First-principles data

Q: What does DFT (r2SCAN) give for a stack of monoclinic HfO2(010) between Mo(110) electrodes with 5.6 more O per nm² (IF1) (remark: one small model of the interface)?
A: The interfacial Mo–Hf bond density between electrode and oxide is 0.9 per nm², the ⟨d(Mo-Hf)⟩ for bonds from the electrode to the oxide is 3.52 angstrom, the interfacial Mo–O bond density between electrode and oxide is 27.1 per nm² and the ⟨d(Mo-O)⟩ for bonds from the electrode to the oxide is 2.18 angstrom.